TiTaCrCo (F-43m, #216) / r²SCAN / magnitude of the spin contribution to the chromium magnetic moment in the presence of SOC 0.39 μ_B / magnitude of the spin contribution to the cobalt magnetic moment in the presence of SOC 1.07 μ_B
CsCuUS<sub>4</sub> (P2<sub>1</sub>/m, #11) / r2SCAN+rVV10 / ⟨V<sub>Bader</sub>⟩(Cs) 35.2 Å³ / ⟨V<sub>Bader</sub>⟩(Cu) 12.2 Å³ / ⟨V<sub>Bader</sub>⟩(U) 18.0 Å³ / ⟨V<sub>Bader</sub>⟩(S) 25.5 Å³
YSb4Te7 (P-3m1) / r2SCAN+rVV10 / ⟨ε<sub>2</sub>^inter⟩ (800–2500 nm) 13
SrWF<sub>5</sub> (C2/c, #15) / r2SCAN+U / second-order elastic constant C<sub>11</sub> 147 GPa / second-order elastic constant C<sub>12</sub> 16.2 GPa / second-order elastic constant C<sub>13</sub> 50.1 GPa / second-order elastic constant C<sub>22</sub> 122 GPa / second-order elastic constant C<sub>23</sub> 53.5 GPa / second-order elastic constant C<sub>33</sub> 95.7 GPa
Au<sub>3</sub>Bi<sub>2</sub>Sb<sub>2</sub> (C2/m, #12) / r2SCAN+rVV10 / modulus of the antimony nuclear quadrupole coupling e²Qq/h 119 MHz / maximum antimony nuclear quadrupole resonance (NQR) frequency 35.5 MHz
BaAg<sub>6</sub>O<sub>4</sub> (Pnna, #52) / HSE / calculated lowest direct bandgap 2.11 eV / calculated E<sub>g</sub> (with SOC) 2.06 eV
Na<sub>2</sub>VCl<sub>6</sub> (P2<sub>1</sub>/c, #14) / r2SCAN+U / modulus of the vanadium nuclear quadrupole coupling e²Qq/h 11.5 MHz / maximum vanadium nuclear quadrupole resonance (NQR) frequency 2.46 MHz
La<sub>4</sub>AgGa<sub>12</sub> (Im-3m, #229) / r²SCAN / V/N 21 Å³/atom
PbAc<sub>2</sub>CoO<sub>6</sub> (P2<sub>1</sub>/c, #14) / r2SCAN+U / V/N 14 Å³/atom
NaLa<sub>2</sub>SbO<sub>6</sub> (R-3, #148) / r²SCAN / formation enthalpy -2.8 eV per atom
Ba2CaBiO6 (R-3) / r²SCAN / magnitude of the spin contribution to the oxygen magnetic moment in the presence of SOC 0.16 μ_B / total m<sub>s</sub> (with SOC) 1.00 μB per formula unit
Ti<sub>3</sub>BBi (Cmcm, #63) / r²SCAN / ε<sub>2</sub>^inter(0.5 eV) 37 / ε<sub>2</sub>^inter(0.75 eV) 26 / ε<sub>2</sub>^inter(1 eV) 25 / ε<sub>2</sub>^inter(1.25 eV) 23 / ε<sub>2</sub>^inter(1.5 eV) 22 / ε<sub>2</sub>^inter(2 eV) 19